DFT results

When TaNbV3 in Cm (at 3 GPa) is calculated with DFT-r2SCAN, the density of states within about 0.2 eV of the Fermi energy is 1.447 states/eV per atom.